Simulation summary

Zr₂HfO₆ (zirconium hafnium oxide) in P3̄m1 by PBE -> heat of formation -3.36 eV atom⁻¹
ZrSiO₄ in P2 by revTPSS (remark: doubtful: it includes the strain energy of another functional's geometry) -> heat of formation -2.96 eV atom⁻¹; vs expt.: ZrSiO4 (zircon, I41/amd): formation enthalpy -2023.8 kJ/mol (298 K)
Ga2TeSe in P-3m1 by optB88-vdW -> heat of formation -0.44 eV atom⁻¹
ScTaO₄ (scandium tantalum oxide) in Pnc2 by MACE-MPA-0 (machine-learned potential) -> heat of formation -3.35 eV atom⁻¹
orthorhombic WP by PET-MAD-S 1.6 (machine-learned potential) -> heat of formation -0.39 eV atom⁻¹
AuNi2Sn in Ama2 by SevenNet-l3i5 (machine-learned potential) -> heat of formation -0.06 eV atom⁻¹
intermetallic PtAg in P6̄m2 by LDA (remark: doubtful: it includes the strain energy of another functional's geometry) -> heat of formation -0.03 eV atom⁻¹
Ga2B3P5 in Imm2 by PBEsol -> heat of formation -0.25 eV atom⁻¹
Co4GaGe3 in R3 by PBEsol -> heat of formation -0.28 eV atom⁻¹
PrVNbO6 in C2 by PBE+U -> heat of formation -3.15 eV atom⁻¹
TiMoS₃Se in P3m1 by r²SCAN+rVV10 (remark: doubtful: it includes the strain energy of another functional's geometry) -> heat of formation -1.13 eV atom⁻¹
Ga₃AlO₆ (gallium aluminum oxide) in Cm by PBE -> heat of formation -2.13 eV atom⁻¹
MoGeHf in I4mm by PBEsol -> heat of formation -0.34 eV atom⁻¹
TiSiC₂ in P6₃mc by PBEsol -> heat of formation -0.07 eV atom⁻¹
LiZr2NiIn in Cmmm by LAK -> heat of formation -0.21 eV atom⁻¹
Pb₃SSeTe in P3m1 by PBEsol -> heat of formation -0.47 eV atom⁻¹